Within rev-vdW-DF2, the reaction Rh(MeCp)(chd)* → Rh(cyclo[CH2CHCHCHCHCH])(MeCp)* + H* on Rh(111) precovered with 1.3 (MeCp) per nm² (1.57 nm² cell, chd: 1,3-cyclohexadiene) (remark: this method missed its lab check on clean surfaces' barriers) is found to have an activation energy from the adsorbed reactant of 0.64 eV and a TS energy shift, covered minus clean surface, gas-referenced of 0.26 eV.
Al(C2H5)2F* → Al(C2H5)2* + F* on the Al-terminated NiAl(100) surface was studied in rev-vdW-DF2 (remark: this method missed its lab check), where its activation energy from the adsorbed reactant equals 0.41 eV and its transition-state energy referenced to the vapor-phase reactant equals -1.71 eV.
the surface reaction CHCHC_ads → CHC_ads + CH_ads on Ir(211) with an O precoverage of 5.5 × 10¹⁴ atoms/cm² (in-plane cell area 1.09 nm²) was studied in optB88-vdW//rev-vdW-DF2 (remark: the same calculation in rev-vdW-DF2 missed its lab check on clean surfaces' barriers), where its activation energy from the adsorbed reactant equals 1.49 eV, its reverse activation barrier from the separately adsorbed products equals 1.72 eV and its TS energy shift, covered minus clean surface, gas-referenced equals 0.79 eV.
the reaction CH3CH2I* → CH2CH2I* + H* on Ru(0001) precovered with 3.1 Me-amd per nm² (1.59 nm² cell, Me-amd: N,N'-dimethylacetamidinate) was studied in r2SCAN+rVV10//rev-vdW-DF2 (remark: the same calculation in rev-vdW-DF2 missed its lab check on clean surfaces' barriers; only an estimate, as no saddle converged; a reactant or product has no intact minimum; further bonds break past the saddle), where its activation energy from the adsorbed reactant equals 0.72 eV.
the reaction Al(CH3)2Cl* → Al(CH3)2* + Cl* on Al-terminated RuAl(100) precovered with 1.9 tmm per nm² (1.07 nm² cell, tmm: trimethylenemethane) was studied in RPBE//rev-vdW-DF2 (remark: the barrier may be too high, as the path starts above the reactants' lowest state; the program warned about an electronic state), where its activation energy from the adsorbed reactant equals 0.83 eV, its transition-state energy referenced to the vapor-phase reactant equals 0.32 eV and its TS energy shift, covered minus clean surface, gas-referenced equals 0.73 eV.
CH3CHCH2* → CH2CHCH2* + H*, Al/Cu-terminated θ-CuAl2(101) was studied in rev-vdW-DF2 (remark: this method missed its lab check), where its activation energy from the adsorbed reactant equals 0.70 eV and its transition-state energy referenced to the vapor-phase reactant equals 0.28 eV.
the reaction Al(Me-amd)Cl2* → Al(Me-amd)Cl* + Cl* on Al/Cu-terminated η2-CuAl(001) (axes b < c < a) (Me-amd: N,N'-dimethylacetamidinate) was studied in rev-vdW-DF2 (remark: this method missed its lab check), where its activation energy from the adsorbed reactant equals 0.30 eV and its transition-state energy referenced to the vapor-phase reactant equals -1.76 eV.
Within r2SCAN+rVV10//rev-vdW-DF2, the reaction Si(CH3)(N(C(CH3)(NCH(CH3)2))(CH(CH3)2))* → SiN(C(CH3)(NCH(CH3)2))(CH(CH3)2)* + CH3* on Co(0001) (remark: the same calculation in rev-vdW-DF2 missed its lab check; its magnetic state may differ from rev-vdW-DF2's) is found to have an activation energy from the adsorbed reactant of 1.98 eV.
Within RPBE//rev-vdW-DF2, Al(N(CH3)3)* decomposition to Al* and N(CH3)3* on aluminum-terminated Ni2Al3(10-11) is found to have an activation energy from the adsorbed reactant of 0.66 eV.
SiCl2F* scission to SiCl2* + F* on Si-terminated ZrSi2 (021) (axis convention c < a < b) was studied in optB88-vdW//rev-vdW-DF2 (remark: the same calculation in rev-vdW-DF2 missed its lab check), where its activation energy from the adsorbed reactant equals 0.93 eV.
Within rev-vdW-DF2, CH3CH2CH2* dissociation to CH3CHCH2* and H* on Mo/Si-terminated t-MoSi2(110) (remark: this method missed its lab check) is found to have an activation energy from the adsorbed reactant of 0.96 eV.
the reaction Mo(PF3)* → Mo* + PF3* on Si-terminated Mo5Si3(110) was studied in rev-vdW-DF2 (remark: this method missed its lab check; a ligand is bound by another atom than usual), where its activation energy from the adsorbed reactant equals 1.21 eV.
the Si2Cl6* → 2SiCl3* step on Si-terminated CoSi2(111) + 5.4 Co/nm² (in-plane cell area 1.12 nm²) was studied in RPBE//rev-vdW-DF2 (remark: the path may rise further; only an estimate, as no saddle converged; the reactant is unbound in this method, so this means little), where its activation energy from the adsorbed reactant equals 0.11 eV.
the reaction SiH2Cl2* → SiH2Cl* + Cl* on Co/Si-terminated CoSi(100) precovered with 1.9 (Cp) per nm² (in-plane cell area 1.56 nm²) was studied in RPBE//rev-vdW-DF2 (remark: the barrier may be too high, as the path starts above the reactants' lowest state), where its activation energy from the adsorbed reactant equals 0.50 eV, its reverse activation barrier from the separately adsorbed products equals 0.52 eV and its transition-state energy referenced to the vapor-phase reactant equals -0.26 eV.
Within rev-vdW-DF2, the reaction Ti(CH3CH(CH3)O)4* → Ti(CH3CH(CH3)O)3(CH3C(CH3)O)* + H* on Si-terminated C54-TiSi2(111) precovered with 3.3 N(CH3)2 per nm² (in-plane cell area 1.82 nm²) (remark: this method missed its lab check on clean surfaces' barriers) is found to have an activation energy from the adsorbed reactant of 1.77 eV and a transition-state energy referenced to the vapor-phase reactant of 0.91 eV.
Within optB88-vdW//rev-vdW-DF2, the Al–I scission step Al(CH3CH(CH2)CH3)3I* → Al(CH3CH(CH2)CH3)3* + I* on the Al-terminated D023 ZrAl3(110) slab (remark: the same calculation in rev-vdW-DF2 missed its lab check; an adsorbate has partly split; a reactant or product has no intact minimum) is found to have an activation energy from the adsorbed reactant of 0.53 eV.
the reaction Al(acac)* → Al* + acac* on Pt(111) (acac: acetylacetonate) was studied in optB88-vdW//rev-vdW-DF2 (remark: the same calculation in rev-vdW-DF2 missed its lab check), where its activation energy from the adsorbed reactant equals 2.50 eV.
the reaction HI* → H* + I* on Si-terminated NiSi2(111) precovered with 6.9 I per nm² (1.15 nm² cell) was studied in RPBE//rev-vdW-DF2 (remark: an adsorbed state may be short-lived; the reactant is unbound in this method, so this means little), where its activation energy from the adsorbed reactant equals 0.76 eV.
Within RPBE//rev-vdW-DF2, Mo(CH2CHCHCH2)3* dissociation to Mo(CH2CHCHCH2)2(CH2CHCCH2)* + H* on CH2CHCHCH2/Mo(110) with 1.7 CH2CHCHCH2 species/nm² (in-plane cell area 1.75 nm²) is found to have an activation energy from the adsorbed reactant of 0.70 eV.
the reaction TaBr5* → TaBr4* + Br* on Si-terminated TaSi2(10-12) precovered with 11.8 Si per nm² (1.53 nm² cell) was studied in RPBE//rev-vdW-DF2 (remark: the top lies below the separated reactants or products), where its activation energy from the adsorbed reactant equals -0.03 eV and its transition-state energy referenced to the vapor-phase reactant equals -0.07 eV.
Within r2SCAN+rVV10//rev-vdW-DF2, the reaction Sc(Me-amd)Cp2* → Sc(CH3NC(CH3)NCH2)Cp2* + H* on Al/Sc-terminated Al3Sc(111) precovered with 3.4 C2H5 per nm² (2.03 nm² cell, Me-amd: N,N'-dimethylacetamidinate) (remark: the same calculation in rev-vdW-DF2 missed its lab check on clean surfaces' barriers) is found to have an activation energy from the adsorbed reactant of 1.48 eV and a transition-state energy referenced to the vapor-phase reactant of 0.64 eV.
SiH2Cl2* → SiHCl2* + H* on Br-precovered, Si-terminated NbSi2(10-12) (6.5 Br/nm²) (in-plane cell area 1.53 nm²) was studied in rev-vdW-DF2 (remark: this method missed its lab check on clean surfaces' barriers; the surface itself rearranges; an adsorbed state may be short-lived; the layer rearranges into a higher form than its reference, and a lower one may exist), where its activation energy from the adsorbed reactant equals 1.08 eV.
Within optB88-vdW//rev-vdW-DF2, F loss from TaF5* to give TaF4* and F* on the Al-terminated (110) facet of Al3Ta already carrying 17.2 Al adatoms per nm² (in-plane cell area 1.4 nm²) (remark: the same calculation in rev-vdW-DF2 missed its lab check on clean surfaces' barriers) is found to have an activation energy from the adsorbed reactant of 0.23 eV, a transition-state energy referenced to the vapor-phase reactant of -0.78 eV and a TS energy shift, covered minus clean surface, gas-referenced of 1.45 eV.
the dissociation of adsorbed CH2CCHCCH2 into adsorbed CH2CCHCCH and H on Ni/Si-terminated NiSi(010) (b < a < c setting) was studied in optB88-vdW//rev-vdW-DF2 (remark: the same calculation in rev-vdW-DF2 missed its lab check; the barrier may be too low, as DFT didn't follow the whole path), where its activation energy from the adsorbed reactant equals 1.31 eV.
Within optB88-vdW//rev-vdW-DF2, SiH3Cl(ads) → SiH3(ads) + Cl(ads) on RhSi(011) (MnP structure, b < a < c), Si termination, Si precoverage 12.6 nm⁻² (in-plane cell area 1.58 nm²) (remark: the same calculation in rev-vdW-DF2 missed its lab check on clean surfaces' barriers; the search may have missed a lower arrangement of the layer) is found to have an activation energy from the adsorbed reactant of 0.53 eV and a transition-state energy referenced to the vapor-phase reactant of 0.11 eV.
Within rev-vdW-DF2, the reaction Ta(HN(CH3)2)(N(CH3)2)4(NH)* → Ta(N(CH3)2)4(NH)* + HN(CH3)2* on N-terminated ε-TaN(10-11) (remark: this method missed its lab check) is found to have an activation energy from the adsorbed reactant of 0.17 eV.
Within RPBE//rev-vdW-DF2, the reaction Hf(N(CH3)2)2Cp(NH)* → Hf(HN(CH3)2)(N(CH3)2)CpN* on Hf/N-terminated HfN(100) (remark: the barrier may be far too high, as the path may not begin at the reactant's lowest pose; further bonds break past the saddle) is found to have an activation energy from the adsorbed reactant of 1.97 eV.
Ti(CH3)Cl3* ⟶ Ti(CH2)Cl3* + H* on a 17.1 nm⁻² H-precovered, Al-terminated Al3Ti(110) surface (in-plane cell area 1.4 nm²) was studied in optB88-vdW//rev-vdW-DF2 (remark: the same calculation in rev-vdW-DF2 missed its lab check on clean surfaces' barriers; the search may have missed a lower arrangement of the layer; a lower path may have been missed), where its activation energy from the adsorbed reactant equals 1.24 eV.